Computed values

When a Si atom (bonded to 1 O at 1.64 Å and 3 Si at 2.44 to 2.48 Å; 1.4 Å from the defect's centre; 1.3 Å into the Si from the interface) at an O vacancy (charge 0; 0.9 Å into the Si from the interface) in a stack of model 2 of the SiO2/Si(001) interface is calculated with r2SCAN ΔSCF on HSE06 geometries (remark: atoms' shifts narrowly missed their lab check; one small model of the interface; the frozen core made Si's shifts 12% too large in test molecules), the core-level Si 2p binding-energy shift (relative to the mean line inside the Si without the defect) is 1.19 eV.